First-principles data

| compound | space group | system | method | remark | result |
|---|---|---|---|---|---|
| polar orthorhombic (Pca21) ZrO2 with Al on 3.12% of the cation sites, Y on 3.12% of the cation sites and compensating vacancies on 1.56% of the O sites | - | stress-free, one quasi-random Zr30AlYO63 cell | r2SCAN+rVV10 | - | O effective coordination number 3.3; mean bond length around O 2.132 Å |
| amorphous SiO2 of low density | - | one Xe atom, at one cell's bottleneck, in a ring of 10 Si and 10 O atoms, centred 2.04 Å from the nearest atom of the undisturbed glass, closest contact Xe to O 2.93 Å | r2SCAN+rVV10 | the glass is a bond-switching model | site-to-site jump distance across the barrier 9.3 Å; largest net host-atom displacement for the hop across the barrier 0.3 Å; ETS − E(shallower site) for that single hop at coarser settings 0.67 eV; saddle-point energy of that single hop relative to its lower-energy endpoint (lower-precision settings) 1.86 eV |
| diamond cubic silicon | Fd-3m | zinc in an interstitial position, spin magnetic moments of 1 and 0 μB in charge states +1 and 0, respectively | r2SCAN | such values missed their lab check | emission FWHM at 0 K for electron capture in charge state +1 0.04 eV; photoluminescence linewidth at 0 K for recombination of a valence-band hole with the defect in charge state 0 0.04 eV |
| otherwise clean GaN(11-20) | - | reaction CH3* → CH2* + H* (decomposition of an adsorbed fragment; the group's H moves to a surface N atom that is three or more bonds from its site, and its C atom bonds to a surface Ga atom that is two bonds from its site) at two bonded surface atoms (Ga-CH3 and N-H), 1.14 nm² cell | rev-vdW-DF2//r2SCAN+rVV10 | not checked against measurements | energy of reaction 1.50 eV; ΔE to the best-site product found 0.33 eV |
| CH₂CH adsorbed on the Cu(111) surface | - | - | RPBE//rev-vdW-DF2 | the same calculation in rev-vdW-DF2 missed its lab check | E_form using CH₄ gas and H₂ gas as references 3.55 eV |
| bare Mo(110) | - | Si atom (in SiH2; bonded to 2 H, and to 4 Mo of the surface) of the adsorbed product of the step SiH2Cl* → SiH2* + Cl* (earlier: SiH2Cl2 dissociates at its bond to Cl), coverage 0.89 per nm² | RPBE ΔSCF on r2SCAN+rVV10 geometries | not checked against measurements; the product may have lower forms | binding-energy shift ΔEB of the Si 2p3/2 level from that of Si bound to 2 H and 2 Cl in gaseous SiH₂Cl₂ after addition of the adsorbate-free surface's work function φ -5.04 eV |
| a-InGaZnO₄ model prepared by cooling at 270 K/ps | - | O atom (bonded to 1 In and 2 Ga at 1.85 to 2.08 Å), undefected host, quenched structure no. 8 | r2SCAN | such values missed their lab check; a learned potential made the glass | nuclear quadrupole coupling constant C_Q of ¹⁷O 5.51 MHz; η (EFG) 0.23 |
| Zn(hfac) adsorbed on Ir(111) | - | hfac: hexafluoroacetylacetonate | RPBE//rev-vdW-DF2 | the same calculation in rev-vdW-DF2 missed its lab check | formation energy with Zn(s), H₂O(g), CH₄(g), HF(g) and H₂(g) as reference species 11.01 eV |
| T-phase (P42/nmc) HfO₂ (100) film with 10 layers of metal ions and vacuum on both sides | - | indexed with a = 3.6 Å, b = 3.6 Å, c = 5.2 Å, no adsorbates | PBEsol on r2SCAN+rVV10 geometries | not checked against measurements; it may have no barrier to the lower form; only metastable | surface formation energy (mean of both faces) 1.60 J/m2; ΔE vs. bulk monoclinic (P21/c) 502.3 meV per cation; magnitude of the vacuum-level offset between the two faces 0.00 eV |
| gas-phase CF₂⁺ formation via e⁻ + C₂F₅ → CF₃ + CF₂⁺ + 2e⁻ | - | parent molecule: pentafluoroethyl radical | r2SCAN-D4//ωB97X-D3(BJ) | not checked against measurements | 0 K thermochemical threshold energy 13.58 eV |
| the gas-phase reaction InMe2(dmp) + H2O → InMe2(OH) + NMe2Pr | - | dmp: 3-dimethylaminopropyl | PBE0-D3(BJ) | not checked against measurements | heat of reaction at 298 K (ΔH, negative if exothermic) -1.5 kJ/mol; ΔS of reaction at T = 298 K and p = 1 bar 57 J/(mol K) |
| CH₃CCHCCH on the Si-terminated (111) surface of NiSi₂ | - | - | rev-vdW-DF2 | - | closest C(ads)–Si(surf) contact 1.86 Å; closest C(ads)–Ni(surf) contact 2.13 Å; longest carbon-carbon bond length in the adsorbate 1.50 Å |